K3NaVBr6 [R-3m, No. 166] by r2SCAN+U+rVV10 -> electron effective mass 0.45 m_e